Calculated properties

## the reaction Rh(C2H4)2(acac)* → Rh(CH3C(O)CHC(CH2)O)(C2H4)2* + H* on Rh(211) precovered with 5.6 Al per nm², 1.78 nm² cell, acac: acetylacetonate
harmonic transition-state theory on r2SCAN+rVV10//rev-vdW-DF2 results
remark: the same calculation in rev-vdW-DF2 missed its lab check on clean surfaces' barriers; the slab's lower magnetic state isn't used; may be too fast, as any rise to the separated fragments isn't counted
log10 of the reaction probability per collision from the gas (300 °C): 0.0

## alpha-quartz SiO$_{2}$ (space group P3$_{2}$21, No. 154), As on the Si site neighboring Ga on the Si site, charge +1, spin 1/2, about C1 symmetry, nucleus: Si with 4 O at 1.59 to 1.70 Å, 1.7 Å from the atom with the most spin
HSE06 results
remark: HSE06, which gave the structure, may spread the hole too far; the isotropic part lacks core polarization
isotropic ²⁹Si hyperfine coupling a: 30.4 MHz
axial ²⁹Si hyperfine coupling b (A∥ = a + 2b): -0.67 MHz

## SiMe3Cl adsorbed on GaN(0001), with three Cl for every four top Ga atoms, molecular adsorption, coverage 0.95 nm⁻²
ωB97M-V//r2SCAN+rVV10 results
remark: not checked against measurements; the slab has an unscreened polarization field
adsorption energy (negative if bound): -0.42 eV

## zinc-blende GaAs (space group F-43m), Zr on Ga's site, neutral, 1 unpaired electron, 1e20 defects/cm³, 300 K, relaxation-time approximation
r2SCAN + T-matrix and Boltzmann transport results
remark: this method missed its lab check; leaves out scattering by the defect's spin or reorientation
phonon frequency (below which 50% of the heat is carried): 2.8 THz
phonon mean free path (below which 50% of the heat is carried): 62 nm

## LiF(100), ligand transfer F* + SiCl4 → Cl* + SiFCl3, which hands Cl to a top Li atom (originally bonded to 5 F), 1.18 nm² cell
transition-state theory on RPBE//r2SCAN+rVV10 results
remark: r2SCAN+rVV10 missed its lab check on barriers; a higher saddle may lie on the way; a lower path may exist; the saddle covers only a later part of the step
log10 of the rate of crossing the barrier in s⁻¹ (from the gas at 1 Torr, per free site, 150 °C): -15.7
log10 of the rate of crossing the barrier in s⁻¹ (from the gas at 1 Torr, per free site, 250 °C): -12.4
log10 of the rate of crossing the barrier in s⁻¹ (from the gas at 1 Torr, per free site, 350 °C): -10.2

## cubic BAs (space group F-43m, No. 216), Na on the B site, net charge -2, off-centre Na in the optimised geometry, akin to an interstitial with an adjacent vacancy, scattering by mobile carriers omitted
HSE06 (partly with r2SCAN force constants) + T-matrix and Boltzmann transport results
remark: the same calculation in r2SCAN missed its lab check on dopants that give free carriers; from a small supercell, whose images affect the defect strongly; rough, as a distortion around the defect is nearly unstable
threshold defect concentration (lowering the lattice thermal conductivity at 300 K by 10%): 2.5e+17 cm⁻³
threshold defect concentration (lowering the lattice thermal conductivity at 300 K by 50%): 2.5e+18 cm⁻³

## cubic Y2O3 (space group Ia-3), interstitial Ni
r2SCAN with HSE06 band edges results
remark: a lower state may be missing
zero phonon line (electron capture at charge +2): 2.91 eV
relaxation energy (electron capture at charge +2): 1.47 eV
emission width at 300 K (electron capture at charge +2): 0.73 eV

## gas-phase oxidative addition Cu(hfac) + N2H4 → Cu(hfac)(NH2)2, hfac: hexafluoroacetylacetonate
PW6B95-D3(BJ)//ωB97X-D3(BJ) results
remark: the same calculation in ωB97M-V missed its lab check on activation energies; spin-contaminated
activation enthalpy at 298 K (from separated reactants, singlet path): 21.3 kJ/mol

## β-Si$_{3}$N$_{4}$(0001) with 6.0 NH$_{2}$/nm² and 6.0 NH/nm², band of the symmetric Ru-C stretch of CH bonded to two C and Ru (mixed with the skeletal bend at Ru bonded to five C and N; one mode per cell) at the reacting site after the step N-H* + Ru(EtCp)(dmpd) → N-Ru(EtCp)* + Hdmpd (dmpd = 2,4-dimethylpentadienyl), simulation cell of 1.5 nm²
r2SCAN+rVV10 results
remark: the product may have lower forms
mean length of the stretching bonds: 2.150 Å
Cartesian force constant between the bond's two atoms (along the bond): 7.4 eV/Å²

## SiCl3I adsorbed on Mo/Si-terminated tetragonal MoSi2(110)
rev-vdW-DF2 results
remark: this method missed its lab check
adsorption energy (negative if bound): -2.30 eV
formation energy (against HCl(g), SiH4(g), HI(g) and H2(g)): -5.30 eV

## Mo2C (space group Pbcn), interstitial Rh
PBEsol on r2SCAN geometries results
remark: not checked against measurements
solution energy (against bulk Rh): 4.99 eV

## a 4-atom Mg cluster on bare ZrN(100), lowest heaped or upright form
r2SCAN+rVV10 results
remark: the program warned about an electronic state
shortest Mg-Mg distance within the cluster: 2.99 Å
shortest distance to a surface N atom: 2.22 Å
net Hirshfeld spin moment on the cluster: 0.3 μB
adhesion energy against the free cluster frozen in this shape (positive if bound): 3.46 eV